Calculated properties

formula, symmetry, case, theory, remark, result, measured
AlIrCo4, F-43m, -, PBEsol+DMFT, -, maximum long-time d-shell magnetic moment in the paramagnetic phase 0.747 μ_B; maximum short-time (τ = 0) d-shell moment 1.582 μ_B; quasiparticle mass enhancement 1.989, -
ScTa2Ru, "Immm, No. 71", "(100) facet, t_film = 9.5 Å", hybrid DFT (HSE06), -, work function 3.33 eV, -
BaAu5, "P6/mmm, No. 191", "(10-10) facet, t_film = 4.0 Å", r2SCAN+rVV10, doubtful, average DOS within approximately ±0.2 eV of the Fermi level 0.354 states/eV per atom, -
ordered Zr0.5Ti0.5N, "P4mm, No. 99", "neutral Zr on the Ti site (site 3 of 3), 48-atom supercell, elemental reference states", hybrid DFT (HSE06), doubtful: it includes the strain energy of another functional's geometry, defect formation enthalpy ΔHf -0.28 eV, -
Mg2Cd4S3Se3, "P2/m, No. 10", "Te on the Se site (next to 2 Cd and 4 Mg), 1/6 substitution", PET-OMat-S (machine-learned potential), -, substitution energy 1.00 eV, -
Cu2As2ClF9, "P1, No. 1", dopant pair: middle, r2SCAN+D3(BJ), not the ground state, unit-cell parameter a 7.015 Å; length of lattice vector b 8.386 Å; c 8.389 Å; minimum Cl–Cl separation 3.314 Å, -
Au6Cu7, "R-3m, No. 166", "(10-11) facet, t_film = 12.6 Å", DFT-PBEsol, -, surface formation energy 1.32 J m-2, -
MgAg2Cu, "I-4m2, No. 119", "neutral Ag on the Mg site, 36-atom host supercell", DFT (r2SCAN), -, mean radial shift ⟨Δr⟩ of the defect's first neighbours (negative if inward) -0.001 Å; greatest distance moved by any host atom 0.023 Å, -
La2Y3LuO9, "P3m1, No. 156", "neutral Li at an interstitial site, 45-atom supercell, elemental reference states", hybrid DFT (HSE06), doubtful: it includes the strain energy of another functional's geometry, defect formation enthalpy ΔHf 2.10 eV, -
SrRuGe3, "I4mm, No. 107", -, DFT-PBEsol, without LO-TO splitting, highest Γ-point phonon frequency 261 cm-1, -
VRh, "P4/mmm, No. 123", "Ni on the Rh site, 1/16 substitution", DFT (r2SCAN), -, substitution energy 0.44 eV, -
Mn2Fe3Co2, -, "(110) film, about 11 Å thick (on the ordered crystal's own axes), with Pt for the outermost Co", hybrid DFT (HSE06), -, average DOS within approximately ±0.2 eV of the Fermi level 0.260 states/eV per atom; spin polarization near EF -10.66 %; largest atomic spin magnetic moment 3.840 μ_B, -
Sc4PtCu2Ga, R-3m, "Zr substituting for Sc (14-fold site), 1 in 16", hybrid DFT (HSE06), -, substitution energy 0.49 eV, -
Y2PtTe, "R3m, No. 160", "(11-20) facet, t_film = 10.3 Å", DFT (r2SCAN), -, work function 3.36 eV, -
L12 NbRu3, -, "(311) facet, t_film = 7.0 Å", hybrid DFT (HSE06), -, calculated electronic band gap 0.00 eV, "bulk NbRu3 (phase not stated): band gap 0 eV (a metal, no gap)"
KBe2BO3F2, "R32, No. 155", "Ra on the K site, 1/4 substitution", PET-MAD-S 1.6 (machine-learned potential), -, substitution energy -1.01 eV, -
Mg5Sn2, "Ibam, No. 72", "(110) facet, t_film = 13.1 Å", OFR2, -, average DOS within approximately ±0.2 eV of the Fermi level 0.331 states/eV per atom, -
Ga4Al2P3As3, P-4m2, -, hybrid DFT (HSE06), -, calculated widest gap in the density of states around EF 1.899 eV; calculated HOMO-LUMO gap 1.899 eV, -
Zr2TiNbN4, P-6m2, -, r2SCAN+rVV10, -, calculated electronic band gap 0.00 eV, -
HfCrP, "P-62m, No. 189", -, hybrid DFT (HSE06), -, calculated electronic band gap 0.00 eV, -
HfSeTe, "Cm, No. 8", "I on the Te site (site 4 of 5), 1/10 substitution", TM, -, average DOS within approximately ±0.4 eV of the Fermi level 0.266 states/eV per atom, -
Al6P3AsSb2, "P3m1, No. 156", "neutral P on the Al site (site 1 of 6), 48-atom host supercell", hybrid DFT (HSE06), -, calculated widest gap in the density of states around EF 0.533 eV; calculated HOMO-LUMO gap 0.533 eV, -
pyrite-type PdN2, "Pa-3, No. 205", -, HISS, -, calculated widest gap in the density of states around EF 1.740 eV; calculated HOMO-LUMO gap 1.740 eV, -
ScAlO3 perovskite, Pnma, "P substituting for Al, 1 in 8", DFT (r2SCAN), -, calculated widest gap in the density of states around EF 2.492 eV; calculated HOMO-LUMO gap 2.492 eV, -
D019 WIr3, -, "(10-10) facet, t_film = 19.0 Å", BLYP, -, work function 4.73 eV, -
ordered Ta0.5Nb1.5C, "Pmn21, No. 31", "(100) facet, t_film = 6.1 Å", DFT-PBEsol, -, average DOS within approximately ±0.2 eV of the Fermi level 0.810 states/eV per atom, -
2H-CuAlO2, "P63/mmc, No. 194", "(10-10) facet, t_film = 12.3 Å", rigid-ion Morse (force field), -, surface formation energy 1.14 J m-2, -
CrSb3S8, R-3m, "sheet, 2 layers", vdW-DF-C09, -, work function 5.61 eV, -
Sr3SSe2, "P-3m1, No. 164", "(11-20) facet, t_film = 4.3 Å", DFT (LDA), -, CBM depth below vacuum 1.63 eV, -
Pd8AuIn2, "Immm, No. 71", "(001) facet, t_film = 18.0 Å", HISS, -, calculated electronic band gap 0.00 eV, -
Au4Cu, "I4/mmm, No. 139", "neutral Au on the Cu site, supercell of 25 atoms, under gold-rich conditions", r2SCAN+SOC, doubtful: it includes the strain energy of another functional's geometry, defect formation enthalpy ΔHf 0.13 eV, -
PdAuIn2, "P-3m1, No. 164", "(10-10) facet, t_film = 10.9 Å", DFT-PBEsol, -, surface formation energy 0.83 J m-2, -